SrMgF4 (Cmc2_1, no. 36), La_Sr defect, in the growth that favours it most; r2SCAN with HSE06 band edges (remark: further charges may be stable); E_form (EF at midgap): -2.44 eV